Zr$_2$VMo$_3$ (space group P6$_3$/mmc) by PBE -> formation energy -0.12 eV per atom
Li3WCl6 (space group Fm-3m) by PBEsol -> volume 21.9 Å³ per atom
Ti$_2$TaNbW$_4$ (space group P2/m), +0.75% uniaxial strain parallel to [100] by PET-OMat-S (machine-learned potential) -> volume 16.7 Å³ per atom
Pb$_2$HfTiO$_6$ (space group Amm2) by PBEsol -> formation energy -2.53 eV per atom
Ba$_2$VRuO$_6$ (space group P4/mmm), shear strain of +3.6% between the [100] and [001] directions by HSE06 (remark: doubtful) -> largest spin moment on one atom 1.506 μB
In$_4$Ga$_2$P$_3$As$_3$ (space group Cm) by PBEsol -> lattice constant a 18.04 Å, lattice constant b 4.127 Å, lattice constant c 8.225 Å, density 5.104 g/cm³, mean distance to the nearest neighbour 2.493 Å, β of the conventional cell 103.2 °
Ga$_2$Al$_2$N$_3$P (space group Pm) by PBEsol -> volume 12.8 Å³ per atom
W$_2$MoO$_9$ (space group Cmmm), (001) plane strained biaxially by +2.25% by PET-OMAD-S (machine-learned potential) -> energy relative to the unstrained cell 20.06 meV/atom, mean in-plane stress, positive in tension 9.152 GPa
NbMoS$_4$, two-dimensional crystal, biaxial in-plane strain ε = +1% by GFN1-xTB (tight binding) -> density of states within about 0.2 eV of the Fermi level 0.848 states/eV per atom, energy relative to the unstrained cell 2.021 meV/atom, mean in-plane stress, positive in tension 0.904 N/m
Mg2SiSe6S, sheet, +1.5% biaxial strain in its plane by PW91 (remark: doubtful: the cells may differ in a second way, such as a distortion that only some of them made, so their differences needn't come from the stated change) -> calculated band gap 0.81 eV
ordered W$_{0.5}$Mo$_{0.5}$O$_3$ (space group P4mm), (001) plane strained biaxially by -1% by PBE (remark: without LO-TO splitting) -> highest zone-center phonon frequency 1016 cm⁻¹
Ca$_4$VMn$_2$O$_{10}$ (space group I4/mmm) by PBE+U -> lattice constant a 3.835 Å, lattice constant c 26.80 Å